Simulation summary

Q: What does r2SCAN meta-GGA give for Ni2GeSi in P21/m (slab: large) (remark: −1.04 eV on another face)?
A: The adsorption energy of Cl by r2SCAN is -1.55 eV.

Q: What does DFT (PBEsol) give for Ag9Au17Bi in No. 44?
A: The formation energy is 0.0 eV per atom.

Q: What does r2SCAN+U give for LiFeVO4 in No. 74?
A: The formation energy is -2.2 eV per atom.

Task: estimate the r2SCAN meta-GGA result for In2(CN2)3 in No. 5.
Answer: net magnetic moment 0.0 μB per atom

Task: estimate the HSE06 hybrid DFT result for YMg5Zn14O(OH)20F19 in No. 1.
Answer: calculated band gap 5.0 eV

Task: estimate the r2SCAN+rVV10 result for Hg2SbF6 in No. 2.
Answer: calculated band gap 0.6 eV

Q: What does DD-RSH-CAM with spin-orbit coupling give for Li2Ca2Sn2Te5 in No. 164?
A: The calculated excess of the least direct gap over the band gap by DD-RSH-CAM is 0.00 eV.

Task: estimate the the study of doping limits (r2SCAN, against HSE06's band edges) result for Hg2CdZnSe4 in I-42m.
Answer: p-type doping limit above the valence-band top -0.03 eV and n-type doping limit below the conduction-band bottom -0.66 eV

In experiments on PbS (Fm-3m), the density is 7.597 g/cm³.
Task: estimate the rev-vdW-DF2 result for PbS (lead sulphide) in No. 187.
Answer: density 7.45 g/cm³

Task: estimate the r2SCAN meta-GGA result for the (131) face of HfIr in No. 63.
Answer: surface energy 2.0 J/m²

Q: What does r2SCAN meta-GGA give for LuInO3 in No. 185?
A: The formation energy is -2.8 eV per atom.

Task: estimate the r2SCAN meta-GGA result for Sc4V6C9 in No. 8.
Answer: shear modulus 155 GPa and Young's modulus 374 GPa

Q: What does r2SCAN+rVV10 give for ordered Na0.5Li0.5La3Co2ZnB2 in No. 99?
A: The shear modulus is 31 GPa and the Young's modulus is 75 GPa.

Q: What does HSE06 hybrid DFT give for Ba7Sr6Hg(O2)14 in No. 2?
A: The calculated band gap is 3.3 eV.

Task: estimate the r2SCAN+rVV10 result for BaCd2Te3 in Pmn21.
Answer: density 5.45 g/cm³, energy above competing phases 89 meV/atom and cohesive energy 3.03 eV/atom

Q: What does r2SCAN meta-GGA give for Nb3VO10 in No. 44?
A: The density is 3.77 g/cm³, the energy above competing phases is 56 meV/atom and the cohesive energy is 6.49 eV/atom.

Task: estimate the r2SCAN meta-GGA result for Ti4AuGa2Al9 in No. 139.
Answer: volume 15 Å³ per atom

Task: estimate the r2SCAN+rVV10 result for NaCaYMgCo3Si3 in No. 129.
Answer: shear modulus 38 GPa and Young's modulus 89 GPa

Q: What does r2SCAN meta-GGA give for Ba3Ag2Sc2O5Te2 in No. 139?
A: The shear modulus is 41 GPa and the Young's modulus is 105 GPa.

Task: estimate the r2SCAN meta-GGA result for Ac2MgSiN4 in No. 11.
Answer: density 7.82 g/cm³, energy above competing phases -2 meV/atom and cohesive energy 5.44 eV/atom

Q: What does optB86b-vdW give for InS2 in No. 12?
A: The density is 4.55 g/cm³ and the states at Fermi level is 0.429 per eV per atom.

Task: estimate the r2SCAN meta-GGA result for BaSbF7 in No. 2.
Answer: density 4.88 g/cm³, energy above competing phases -28 meV/atom and cohesive energy 4.33 eV/atom

In the lab, Ni2ZrSn (Fm-3m) shows a density of 8.82 g/cm³ (MnCu2Al type (Heusler), X-ray density, X-ray powder diffraction).
Task: estimate the r2SCAN meta-GGA result for Ni2ZrSn in No. 225.
Answer: density 8.85 g/cm³, energy above competing phases 76 meV/atom, cohesive energy 5.06 eV/atom and states at Fermi level 0.51 per eV per atom

Q: What does r2SCAN meta-GGA give for the (103) face of Be5Sb2Te4 in No. 141 (remark: may be polar)?
A: The surface energy is 0.6 J/m².